- bare C54-phase TiSi2(001), surface Ti atom (bonded to 8 Si, and to O and C of the adsorbate; level with the adsorbate-free surface's top heavy atom) beside intact adsorbed Mo(CO)6, surface concentration Γ = 0.64 nm⁻²: PBEsol ΔSCF on r²SCAN+rVV10 geometries (remark: its lab check passed, but had no case like this; the thin slab distorts; the surface is metastable, as it has a lower form; at best metastable, as a reacted form is lower) ΔBE(Ti 2p3/2) vs. the substrate peak 0.52 eV
- isolated Pb adatom on Fe(100): RPBE (remark: the same calculation in r2SCAN+rVV10 missed its lab check on barriers) minimum activation energy for surface diffusion by hopping 0.381 eV, barrier for replacement of a surface-layer atom by the adatom (exchange process) 0.793 eV
- silicon-I, pair made of Au at a substitutional site and Se at a substitutional site, charge 0, spin 1/2, about Cs symmetry, nucleus: Au with 3 Si at 2.35 to 2.37 Å and 1 Se at 2.76 Å, part of the defect and with the most spin: DD-PBE0 on HSE06 geometries (remark: sensitive to the k-mesh) integrated spin magnetization in the atom's Voronoi volume 0.189 electrons
- extra Rh atom in organosilicate glass (SiCOH) with CH2 as a quarter of its bridges, net charge -1, Fermi energy at midgap, cell average over ground-state sites: r²SCAN+rVV10 on r²SCAN geometries (remark: not checked against measurements; the glass is a bond-switching model) solution energy referenced to bulk Rh 4.03 eV, insertion energy relative to an isolated Rh atom -1.76 eV
- amorphous indium gallium zinc oxide with an atomic ratio of In:Ga:Zn = 5:1:3, In atom (bonded to 5 O; 2.73 Å from the defect) at an O vacancy holding two H (charge +2; as one H on metal and a hydroxyl; the missing O was bonded to 2 In and 2 Zn; nearest metals In at 1.9 Å, Zn at 2.1 Å, Zn at 2.2 Å, In at 2.6 Å and Zn at 3.7 Å): HSE06 on r²SCAN geometries (remark: such values missed their lab check, which had only other elements; a learned potential made the glass) C_Q (e²qQ/h) of ¹¹⁵In -190 MHz
- HfO2/SiO2 on Si0.5Ge0.5(001) strained to Si, O atom (bonded to 2 Si at 1.63 to 1.66 Å with an angle of 142°; 3.4 Å from the defect's centre; 1.0 Å into the amorphous SiO2 from the Si0.5Ge0.5/SiO2 interface at the channel's upper face) at a Si dangling bond (backed by two Si and one Ge) (charge 0; spin moment 1 μB; 0.6 Å into the Si0.5Ge0.5 from the Si0.5Ge0.5/SiO2 interface at the channel's upper face) in a stack: r²SCAN ΔSCF on HSE06 geometries (remark: atoms' shifts narrowly missed their lab check; one small model of the interface; the alloy is an ordered stand-in; the mean of any spin-split line) O 1s CLS vs. the average BE in the interior of the defect-free a-SiO2 layer atop the channel -0.78 eV
- amorphous indium gallium zinc oxide with an atomic ratio of In:Ga:Zn = 2:1:3, In atom (bonded to 5 O; to 4 O without the defect; 2.52 Å from the defect) at interstitial H (charge -1; as a hydroxyl; nearest metals In at 2.5 Å, In at 2.5 Å, Zn at 2.9 Å, In at 2.9 Å and Zn at 3.0 Å): LAK on r²SCAN geometries (remark: such values missed their lab check, which had only other elements; a learned potential made the glass; metals trap two of the electrons, and in HSE06 such forms are almost never as stable as charge +1; includes a lasting rearrangement of the glass) C_Q (e²qQ/h) of ¹¹⁵In -138 MHz
- amorphous Ga-Zn oxide (Ga:Zn = 5:1), Ga atom (bonded to 4 O; 3.65 Å from the defect) at interstitial H (charge +1; as a hydroxyl; nearest metals Ga at 2.3 Å, Zn at 2.3 Å, Ga at 2.7 Å, Ga at 3.0 Å and Ga at 3.6 Å): r2SCAN (remark: not checked against measurements; a learned potential made the glass; without the cell's charged background, about 0.2 eV higher per unit of positive charge; with the core hole its sign may differ) Ga 1s BE shift (initial state only) vs. mean Ga BE of the defect-free film 0.24 eV, Ga 1s BE shift (initial state only, same atom, defective minus pristine) -0.01 eV
- ZrSi2 (zirconium disilicide) (Cmcm, #63), P interstitial migration, P on the Si site with that atom kicked out in the ground state, along the fastest diffusion direction, [100], at 1 bar P2, assuming a dilute solution and no compound formation: RPBE + harmonic transition-state theory on rescaled r²SCAN geometries and vibrations (remark: not checked against measurements; one saddle of the network is mostly a move of host atoms, with an assumed prefactor; a lower path may have been missed) log₁₀[Φ/(atoms m⁻¹ s⁻¹)] at 100 °C -25.5, log₁₀[Φ/(atoms m⁻¹ s⁻¹)] at 400 °C -6.4, log₁₀[Φ/(atoms m⁻¹ s⁻¹)] at 800 °C 2.6
- Si3H8* → SiH3SiH2SiH2* + H* on the Si-terminated Mo3Si(110) surface with 3.0 CO/nm² preadsorbed, surface cell area 1.35 nm²: optB88-vdW//rev-vdW-DF2 (remark: the same calculation in rev-vdW-DF2 missed its lab check on clean surfaces' barriers) ETS − E(separately adsorbed products) 0.09 eV, apparent activation barrier, referenced to the gas-phase reactant -1.77 eV, coverage-induced shift of the transition-state energy from its clean-surface value, both relative to the gas phase 0.01 eV
- TiN(111) with NH adsorbed at 100% of the lattice positions that the next N atoms would occupy, reacted ClF3 (split into ClF2 (on Ti) and F (on Ti)), surface concentration Γ = 1.08 nm⁻²: r²SCAN on r²SCAN+rVV10 geometries (remark: an idealized termination; other products may be lower) work function of the adsorbate-covered surface 4.69 eV
- a-Mo60N15O25, generated by melt quenching: r²SCAN on PBEsol geometries (remark: a learned potential made the glass) approx. PDOS_Mo(EF)/ΣPDOS(EF) 93 %, approx. PDOS_N(EF)/ΣPDOS(EF) 3 %, approx. PDOS_O(EF)/ΣPDOS(EF) 5 %
- K substituting for Ta in amorphous Ta40W35Si25, mean value over the sites sampled: RPBE on r²SCAN geometries (remark: not checked against measurements; a learned potential made the glass; only 2 sites gave a value) substitution energy relative to bulk K and bulk Ta 5.93 eV
- ordered Hf0.5Zr0.5O2 (Pc, #7), pair made of Ga incorporated on the Hf sublattice and Sr incorporated on the Hf sublattice, ferroelectric orthorhombic phase with alternating (001) planes of Hf and Zr, q = -3: r2SCAN (remark: such values missed their lab check) initial-state ΔEB(O 1s), defective minus perfect crystal, for a single atom 4.1 Å from the defect centre (lower signed value of 2 site types there) -0.83 eV, initial-state ΔEB(O 1s) w.r.t. perfect crystal (one atom at r = 4.1 Å from defect center, higher-valued of 2 site types at this r) -0.75 eV
- (101) face of α-cristobalite (SiO2) bearing 4.9 single silanols (≡Si–OH) per square nanometre, reaction Al-O-H* + ZrCl4 → Al-O-ZrCl3* + HCl (next cycle's ligand exchange; following O-H* + AlMe3 → O-AlMe2* + CH4 and then O-AlMe2* + H2O → O-AlMe(OH)* + CH4 and then O-AlMe(OH)* + H2O → O-Al(OH)2* + CH4; the grafted Al is bonded to one O and one OH of the surface), 1.63 nm² supercell: r²SCAN+rVV10 (remark: the starting surface has a lower form; so low a frequency is only rough) lower bound on the magnitude of the TS imaginary frequency 193 1/cm
- zincblende gallium phosphide (F-43m, #216), Cu incorporated on the Ga sublattice, charge 0, spin 1, about C3v symmetry, nucleus: Cu with 4 P at 2.27 to 2.32 Å, part of the defect and with the most spin: r²SCAN on HSE06 geometries (remark: sensitive to the k-mesh) integrated spin magnetization in the atom's Voronoi volume 0.373 electrons